Simulation summary

trigonal RbNaGe$_2$As$_2$ in P3m1 / r2SCAN + SOC / spin splitting ΔE$_{VB}$: 54 meV / spin splitting of the conduction band: 4 meV